[B3LYP-D4/C-PCM] second transition state in the aqueous cleavage of the Ge-N bond of GeF3-NH2 (a cluster model of the oxidised surface of a nitride of Ge) by acid hydrolysis with H3O⁺, 3 further explicit waters, etchant at 1 mol/L, associative path; at this point: H transfer: length of the Ge–N bond to the leaving group = 1.863 Å, magnitude of the imaginary frequency ν‡ = 807 cm^-1
[PBEsol] W in Im-3m, W-site Au at an edge dislocation with b ∥ ⟨100⟩, b = ⟨100⟩, line direction ⟨011⟩, slip plane (011), defect spacing of 8.9 Å along the line (remark: the same calculation in r2SCAN missed its lab check): defect–dislocation binding energy, positive for attraction = 1.95 eV
[PBE0-D3(BJ)/SMD//B3LYP-D4] aqueous cleavage of the Si-O bond of Si(OH)3-OH by water (helped by ethylenediamine), 3 additional explicit water molecules, 1 M etchant, associative mechanism (remark: this method missed its lab check): reactant-complex free energy at 25 °C, referenced to the free reactants = -5.5 kJ mol⁻¹, ΔG‡(TS1) vs. separated reactants (Si–O formation + H transfer, 25 °C) = 49.3 kJ mol⁻¹, G(adduct intermediate) − G(separated reactants) at 25 °C = 32.3 kJ mol⁻¹, relative Gibbs energy of TS2 at 25 °C (Si-O cleavage and 2 H transfers, separated reactants set to zero) = 50.4 kJ mol⁻¹, G_rel of the product complex (25 °C, reference: infinitely separated reactants) = -7.3 kJ mol⁻¹
[r²SCAN] SnAg3 in Pmmn, D0a with b < c < a, relaxed shear, slip plane (010), shear direction [100]: strain perpendicular to the slip plane at a shear strain of 12.1% = 2.2 %, strain perpendicular to the slip plane at a shear strain of 14% = 2.9 %, strain perpendicular to the slip plane at a shear strain of 17.5% = 4.1 %